First-principles data

ScPb [Pnma]
functional: PBEsol
elastic Debye temperature: 203.0 K

In2AlPAs2 [#44]
functional: PET-OMat-S (machine-learned potential)
elastic Debye temperature: 287.0 K

Y3Ni4As4 [#71]
functional: PBEsol
elastic Debye temperature: 393.2 K

NaHSe [P21/m]
functional: r²SCAN
elastic Debye temperature: 219.4 K

Ca3GeSe4 [#123]
functional: r²SCAN
elastic Debye temperature: 328.7 K

BaAgLiSe2 [Cmme]
functional: PBEsol
elastic Debye temperature: 217.5 K

Co6AlGaSi4 [P6/mmm]
functional: PBEsol
elastic Debye temperature: 603.3 K

Hf2MnCdC [#123]
functional: PBEsol
elastic Debye temperature: 370.8 K